Calculated properties

HSE06 predicts that Cd4Zn3SeS6 in C2 (far pair) has a computed largest eigenvalue gap in the neighborhood of the Fermi level of 2.233 eV, a computed HOMO-LUMO gap of 2.233 eV and a pair binding energy (negative = bound) of -0.013 eV. GGA-PBEsol predicts that a Ni_Pt× center (site 1 of 2) in FePt3Ni12 in I4/mmm, #139 (32 atoms per supercell) has a density of states within about 0.4 eV of the Fermi energy of 1.355 states/eV per atom, a spin polarisation near the Fermi level of -53.09 %, a total spin moment m_s of the cell of 23.55 Bohr magnetons and a highest spin moment of any atom of 2.919 Bohr magnetons. HSE06 gives a (001)-oriented slab of CoNi2Al2 (≈7-Å-thick layer with the outermost Ni substituted by Pt, indices in the ordered crystal's lattice basis) an E_vac − E_F of 5.43 eV. vdW-DF3-opt2 predicts that a Ba_Sr center in SrAuSi in P-3m1, #164 (sublattice concentration 1/18) has a density of states within about 0.4 eV of the Fermi energy of 0.632 states/eV per atom. GGA-PBEsol predicts that the (100) surface of CoPt2 in I4/mmm, #139 (thickness t = 6.7 Å) has a magnetic moment per atom of 0.95 μB per atom. r²SCAN+D3(BJ) predicts that the (001) surface of TiVGe in I4/mmm, #139 (thickness t = 6.9 Å) has a surface formation energy of 2.10 J m-2. rVV10 predicts that a v_F× center (site 2 of 3) in CrGe2F6 in P-1, #2 (36 atoms per supercell) has a total spin moment m_s of the cell of 15 Bohr magnetons and a highest spin moment of any atom of 3.249 Bohr magnetons. HSE06 gives the (001) surface of Pt2NiCu3 in I41/amd, #141 (thickness t = 5.5 Å) (remark: doubtful: the cells may be in different spin or electronic states, so their differences needn't come from the stated change) an E_vac − E_F of 4.80 eV. HSE06+D3(BJ) predicts that SnPt2SSe5 in P3m1 has a computed largest eigenvalue gap in the neighborhood of the Fermi level of 0.542 eV and a computed HOMO-LUMO gap of 0.542 eV. r²SCAN gives a Sr_Ba center in BaMgAu in P-6m2, #187 (sublattice concentration 1/8) a ΔE_sub of -0.05 eV. GGA-PBEsol gives a v_H× center in a sheet of H2Cd2O3 (28 atoms per supercell) a total spin moment m_s of the cell of 1 Bohr magnetons and a highest spin moment of any atom of 0.393 Bohr magnetons. LDA gives a v_Si× center (site 1 of 2) in Ti2Si3 in Fmmm, #69 (30-atom cell, Si-rich growth conditions) (remark: doubtful: it includes the strain energy of another functional's geometry) a ΔE_f of 2.24 eV. HSE06 predicts that the (110) surface of BaY4In5 in P4/mmm (10.7 Å film) has a computed electronic band gap of 0.00 eV. HISS predicts that the (110) surface of Ti6Ni2N in C2/m (11.4 Å film) has an E_vac − E_F of 3.47 eV. LDA predicts that the (010) surface of ordered Ga0.75Al0.25N in Cm, #8 (thickness t = 7.9 Å) has a conduction band minimum below the vacuum level of 4.09 eV. r²SCAN+D3(BJ)-ATM gives the (010) surface of Cd2HgZn2S5 in Cm, #8 (thickness t = 4.0 Å) a surface formation energy of 0.44 J m-2.